Formula & Space group & Case & Functional & Remark & Result \\
\hline
VGa2 & P6422 & - & PBEsol & doubtful: the cell is unstable against strain in DFT & elastic modulus C$_{11}$ 198.1 GPa; elastic modulus C$_{12}$ 80.55 GPa; elastic modulus C$_{13}$ 78.70 GPa; elastic modulus C$_{33}$ 302.2 GPa; elastic modulus C$_{44}$ -55.77 GPa \\
InGaAsSb & P3m1 & (0001) biaxial strain, ε = -2.4% & PBE & - & near-Fermi-level density of states (DOS, window half-width ≈ 0.2 eV) 0.144 states/eV per atom; E(ε) − E(0) 10.66 meV per atom; half-trace of the in-plane stress tensor (compression negative) -2.361 GPa \\
Cd$_{2}$SeTe & R3m & - & SevenNet-l3i5 (machine-learned potential) & - & lowest zone-center optical phonon frequency (negative if imaginary) 29.38 cm-1 \\
Ga$_{7}$P$_{4}$Sb$_{3}$ & Cm & Cm site ordering, fraction of unlike pairs = 33% & HSE06 & doubtful: it includes the strain energy of another functional's geometry & relative energy vs. the Cm ordering with 52% heteroatomic pairs 1.118 meV per atom \\
Cu$_{6}$InBi & Pmm2 & - & r2SCAN & - & near-Fermi-level density of states (DOS, window half-width ≈ 0.2 eV) 0.263 states/eV per atom \\
PdCo$_{5}$ & P$\bar{6}$m2 & (11$\bar{2}$0) biaxial strain, ε = -2.4% & LDA & - & total magnetic moment per atom 1.39 Bohr magnetons per atom \\
MgSn$_{5}$O$_{6}$ & Pm & at 5 GPa & LDA & - & theoretical E$_{g}$^dir 0.939 eV \\
PtNi3Al4 & R3 & -0.5% uniaxial strain along [0001] & PBEsol & - & theoretical band gap 0.00 eV \\
Mg$_{4}$PTe$_{2}$Br & Pmm2 & - & PBEsol & - & theoretical band gap 1.28 eV \\
tetragonal perovskite KNbO$_{3}$ & - & - & PBE & - & relative energy E$_{rel}$ (reference: Amm2 structure) 2.15 meV per atom \\
TiAl & P4/nmm & -1.5% [100] uniaxial strain & LDA & - & near-Fermi-level density of states (DOS, window half-width ≈ 0.2 eV) 0.946 states/eV per atom; mean magnitude of the group velocity on the Fermi surface 2.515 10⁵ m/s \\
WTeO6 & Fm-3m & - & PBEsol & - & atomic volume 13.5 Å³ per atom \\